Simulation summary

Gd3 Lu5 O12 (P1) by HSE06 -> theoretical Eg (direct) 5.14 eV
Mg1 O2 V1 (R-3m) by GW (G0W0@r2SCAN) -> theoretical Eg (direct) 3.00 eV, theoretical band-gap energy (incl. SOC) 2.76 eV, Z_VBM 0.71, renormalisation factor Z at the conduction-band minimum 0.81
Rb2ThI2Cl4 (I4/mmm) by r2SCAN+rVV10 -> theoretical Eg (direct) 4.33 eV, theoretical band-gap energy (incl. SOC) 4.09 eV
Ca1 S4 Sn2 (Ama2) by r2SCAN+rVV10 -> theoretical Eg (direct) 1.98 eV, theoretical band-gap energy (incl. SOC) 1.51 eV
LaAu3(CN)6·3H2O (P63/mcm) by HSE06 -> theoretical Eg (direct) 2.34 eV, theoretical band-gap energy (incl. SOC) 2.02 eV, theoretical spin-orbit-corrected direct band-gap energy 2.02 eV
Ba1 La1 O6 Pu1 (P-31c) by HSE06 -> theoretical Eg (direct) 3.26 eV
Cd2 F8 U1 (I-42m) by HSE06 -> theoretical Eg (direct) 3.36 eV
Rb1 S3 Sn1 Y1 (Pnma) by r2SCAN+rVV10 -> theoretical Eg (direct) 1.47 eV, theoretical band-gap energy (incl. SOC) 1.43 eV
(AsCl4)(AsF6) (P4/n) by HSE06 -> theoretical Eg (direct) 4.91 eV, theoretical band-gap energy (incl. SOC) 4.85 eV
gold(I) iodide (Cmme) by HSE06 -> theoretical Eg (direct) 2.73 eV, theoretical band-gap energy (incl. SOC) 1.67 eV, theoretical spin-orbit-corrected direct band-gap energy 2.50 eV
Bi1 Cs2 F6 Tl1 (Fm-3m) by HSE06 -> theoretical Eg (direct) 3.90 eV, theoretical band-gap energy (incl. SOC) 2.75 eV, theoretical spin-orbit-corrected direct band-gap energy 2.75 eV
CsCuNiF5 (Imma) by HSE06 -> theoretical Eg (direct) 4.23 eV